At the r2SCAN ΔSCF on r2SCAN+rVV10 geometries level, a surface Ti atom (bonded to 5 O, and to Cl of the adsorbate; 1.3 Å below the adsorbate-free surface's top heavy atom; one of 2 alike) beside the adsorbed product of the step Si2Cl6 → SiCl3* + SiCl3* (SiCl3 = trichlorosilyl) on bare rutile TiO2(110) (coverage 0.87 per nm²) (remark: its lab check passed, but had no case like this; its calibration, in a metal, may not carry over; the product may have lower forms; less sure, as electrons probably drifted into a level that the hole pulls down; less sure for a transition metal in a compound) shows an E_B(Ti 2p3/2) (adsorbate-free surface E_vac = 0, calibrated to one experimental line) of 463.60 eV.
At the r2SCAN ΔSCF on r2SCAN+rVV10 geometries level, a surface Ti atom (bonded to H and 5 N; 0.1 Å above the adsorbate-free surface's top heavy atom) beside the adsorbed product of the step N2H4 → NHNH2* + H* (N2H4 dissociates at a bond to H) on clean TiN(100) (areal coverage of 0.86 per square nanometer) (remark: its lab check passed, but had no case like this; the program warned about the relaxation's electronic state; its calibration, in a metal, may not carry over; the product may have lower forms) shows a Ti 2p3/2 binding energy (referenced to the Fermi level, calibrated to one measured line) of 455.02 eV.